First-principles data

GGA-PBEsol gives Sr8N4O (F-43m, cubic) (remark: without LO-TO splitting) a highest zone-center phonon of 427 cm-1.